Calculated properties

crystal	space group	functional	D$_{calc}$ [g/cm^3]	average nearest-neighbor distance [angstrom]	lattice constant a [angstrom]	b [angstrom]	unit-cell parameter c [angstrom]	β angle of the conventional unit cell [°]
monoclinic Pb$_{5}$SSe$_{5}$Sn	Pm	HSE06	7.629	2.972	7.499	4.311	10.65	90.34
monoclinic ordered AgAl$_{0.25}$In$_{0.75}$Se$_{2}$	C2	HSE06	5.445	2.553	8.666	11.65	8.669	89.99